Simulation summary

* WVSe2Te2 (space group P3m1, No. 156): rev-vdW-DF2 density of states within about 0.2 eV of the Fermi level 0.236 states/eV per atom, spin polarisation near the Fermi level -39.93 %, largest spin moment on one atom 0.796 μB
* ReTe2 (space group R3m): LDA (VWN) density of states within about 0.2 eV of the Fermi level 0.833 states/eV per atom, mean Fermi velocity 2.467 10⁵ m/s
* ordered In0.5Al0.5As0.25Sb0.75 (space group Imm2, No. 44), at 0.5 GPa: r2SCAN density of states within about 0.2 eV of the Fermi level 0.442 states/eV per atom
* Hg5Se2Te3 (space group R-3m), on the lattice of Cd5Se2Te3: PBE (remark: doubtful) density of states within about 0.2 eV of the Fermi level 0.525 states/eV per atom
* Zr2InC MAX phase (space group P63/mmc), +3% biaxial strain in the (0001) plane: WC density of states within about 0.2 eV of the Fermi level 0.308 states/eV per atom
* ordered Pd2Ge0.5Sn0.5 (space group P-6m2, No. 187), at 7.5 GPa: LAK density of states within about 0.2 eV of the Fermi level 0.431 states/eV per atom
* Ba2TiTaO6 (space group P4/mmm, No. 123): PBEsol density of states within about 0.2 eV of the Fermi level 0.214 states/eV per atom, shear modulus (Hill average) 110.5 GPa, Young's modulus (Hill average) 275.6 GPa, elastic constant C11 353.7 GPa, elastic constant C12 104.6 GPa, elastic constant C13 100.2 GPa
* SnReS2Se2 (space group P-6m2, No. 187): LDA density of states within about 0.2 eV of the Fermi level 0.578 states/eV per atom